cubic Ta in Im-3m, S–vacancy complex, S in 5-fold Ta coordination by DFT (r2SCAN) → nearest S–Ta separation 2.54 Å, S–vacancy distance (vacancy on the nearest ideal Ta site) 0.75 Å